{"formula": "La3Ir2B2N3", "sg": "I4/mmm, No. 139", "xc": "r2SCAN", "TCR at 300 K [% per K]": 0.42, "specific electrical resistance at 77 K [micro-ohm cm]": 4.7, "8 nm wire resistivity at 300 K along the best of three axes [micro-ohm cm]": 58, "current-weighted carrier mean free path ℓ (300 K) [nm]": 7.9, "Drude scattering time τ at 300 K [fs]": 12, "κe (Wiedemann–Franz, 300 K) [W/m-K]": 19}
{"formula": "BaZrO3", "sg": "R-3c, No. 167", "xc": "r2SCAN", "avg. on-site spring constant k of Ba [N/m]": 91, "avg. on-site spring constant k of Zr [N/m]": 342, "avg. on-site spring constant k of O [N/m]": 154}